Simulation summary

When t-hafnium dioxide (under +4.5% shear between [001] and [100]) is calculated with PBE, the calculated lowest direct bandgap is 4.839 eV. In experiments on unstrained HfO2 (phase not stated), the smallest direct gap is 5.9 eV.
We ran PBEsol on fcc cobalt and found that its incompressibility is 240 GPa. Measurements on it find a bulk modulus of 187 GPa (fcc).
When Mg2SnS4 [Pnma] (+2.4% uniaxial strain along [010]) is calculated with PBE, the conduction-band effective mass is 0.28 m₀.
When CsAuF2 [R-3m] is calculated with PBE, the conduction-band effective mass is 0.53 m₀.
We ran PBE on Sr3Fe2Ni4P6 [Immm] and found that its unit cell dimension a is 3.848 Å, its cell length b is 11.43 Å and its unit cell dimension c is 11.55 Å.
We ran optB88-vdW on K3Sb2Cl9 [P321] ((0001)-plane biaxial strain: +3%, cell clamped out of plane) and found that its calculated lowest direct bandgap is 2.811 eV.
When HfZr2TaMo2 [Imm2] is calculated with PBEsol, the E_form is 0.15 eV atom⁻¹.
We ran PBEsol on La3Al3N2O6 [Cm] (uniaxial [001] strain of +2.4%) (remark: doubtful) and found that its m_h* (harmonic average over directions) is 3.871 m₀.